Simulation summary

Formula, Space group, System, Theory, Remark, Energy relative to the rutile phase [meV/atom]
RuO2, Fm-3m, -, GFN1-xTB (tight binding), -, 352.8
γ-magnesium dihydride, "Pbcn, No. 60", relaxed from Pca21, LDA (VWN), doubtful: it includes the strain energy of another functional's geometry, -2.45
pyrite-type tin(IV) oxide, "Pa-3, No. 205", -, PBE, -, 104.7
molybdenum(IV) oxide (MoO2), "Fm-3m, No. 225", -, PET-OMat-S (machine-learned potential), -, -18.08
pyrite-type germanium(IV) oxide, -, -, MS2, doubtful: it includes the strain energy of another functional's geometry, 213.4